Simulation summary

cubic Heusler Mn3Ge (Fm-3m) / revTPSS (remark: doubtful) / density of states N(E) averaged over approximately EF ± 0.2 eV 0.629 states/eV per atom / avg. Fermi velocity vF 1.955 10⁵ m/s / degree of spin polarisation around EF 97.57 % / maximum local spin moment 2.844 μ_B; vs measured: Mn3Ge (hexagonal, P63/mmc): ordered moment = 2 μB (for Mn, neutron diffraction)
MnP-type AsFe (Pnma), -0.75% biaxial strain in the (100) plane / DFT (PBE) (remark: doubtful) / density of states N(E) averaged over approximately EF ± 0.2 eV 0.204 states/eV per atom
CaGe₂HfMg (Cmmm) / DFT (r2SCAN) / density of states N(E) averaged over approximately EF ± 0.2 eV 0.223 states/eV per atom
CrN₂Nb (R3̄m), at 15 GPa / DFT (r2SCAN) (remark: doubtful: it relaxed to a cell whose proportions differ from the given one's by over 8%) / density of states N(E) averaged over approximately EF ± 0.2 eV 0.486 states/eV per atom / avg. Fermi velocity vF 4.352 10⁵ m/s / degree of spin polarisation around EF 39.28 % / maximum local spin moment 2.630 μ_B
CuSbTe₂ (R3m), at 4 GPa / DFT (PBEsol) / density of states N(E) averaged over approximately EF ± 0.2 eV 0.549 states/eV per atom / avg. Fermi velocity vF 6.685 10⁵ m/s
VSTe (R3m), at 2 GPa / DFT (LDA) / density of states N(E) averaged over approximately EF ± 0.2 eV 1.165 states/eV per atom / avg. Fermi velocity vF 1.572 10⁵ m/s / degree of spin polarisation around EF -5.52 % / maximum local spin moment 0.123 μ_B
WMo (Cmmm) / revPBE / density of states N(E) averaged over approximately EF ± 0.2 eV 0.536 states/eV per atom
MoN₂Zr (P6̄m2), -2% biaxial strain in the (10-10) plane / DFT (r2SCAN) / density of states N(E) averaged over approximately EF ± 0.2 eV 0.438 states/eV per atom / strain energy 14.46 meV per atom / average in-plane stress (tensile positive) -10.60 GPa
RhTaTe₄, sheet / DFT (PBEsol) (remark: doubtful) / density of states N(E) averaged over approximately EF ± 0.2 eV 0.156 states/eV per atom
Sc2Pd3Al3 (P-4m2), +1.5% biaxial strain in the (001) plane / DFT (LDA) / density of states N(E) averaged over approximately EF ± 0.2 eV 0.776 states/eV per atom
CuLa₂S₄ (I4/mmm) / DFT (PBE) (remark: doubtful) / density of states N(E) averaged over approximately EF ± 0.2 eV 0.182 states/eV per atom
NbTaRuCo5 (Pmm2) / DFT (PBEsol) / density of states N(E) averaged over approximately EF ± 0.2 eV 1.005 states/eV per atom
Sn4Ge3Si3 (Imm2), -1.5% uniaxial strain along [001] / DFT (PBEsol) (remark: doubtful) / density of states N(E) averaged over approximately EF ± 0.2 eV 0.078 states/eV per atom
CuO (P42/mmc), +4.5% biaxial strain in the (100) plane, other dimensions held / TPSS / density of states N(E) averaged over approximately EF ± 0.2 eV 0.569 states/eV per atom / avg. Fermi velocity vF 2.915 10⁵ m/s
Al₂CuNi (P4/mmm), -0.5% biaxial strain in the (100) plane / revPBE / density of states N(E) averaged over approximately EF ± 0.2 eV 0.224 states/eV per atom / avg. Fermi velocity vF 9.261 10⁵ m/s
CrFe₄ (C2/m) / DFT (PBEsol) / density of states N(E) averaged over approximately EF ± 0.2 eV 0.868 states/eV per atom / degree of spin polarisation around EF 29.71 % / maximum local spin moment 2.238 μ_B